First-principles data

Crystal  Space group  Theory  ε_1 at 633 nm  Imaginary dielectric function ε_2(633 nm)
PdTiHf  P4/mmm  DFT (r2SCAN)  -3.3  31
Sr2IrSbN  P4/mmm  r2SCAN+rVV10  -1.2  5.6
W-phase Zn2MgY  -  DFT (r2SCAN)  -0.23  11
Sn5Sc  Cmmm  DFT (r2SCAN)  -20  27
Rh2HfY  P4/mmm  DFT (r2SCAN)  -0.40  11
Au2Nb2Ta  I4/mmm  DFT (r2SCAN)  7.8  25
Al5Ir6Nb  Immm  DFT (r2SCAN)  9.0  17
Ca2RhAu3Ge4  P-4m2  DFT (r2SCAN)  -6.5  10
Sn4Au3NiLa2  P-4m2  DFT (r2SCAN)  -2.2  18
Pd6Bi4O19  I23  DFT (r2SCAN)  13  4.8
InPd8Ca3  R3m  DFT (r2SCAN)  -7.9  16
Y8Si5As  I-4  DFT (r2SCAN)  3.2  15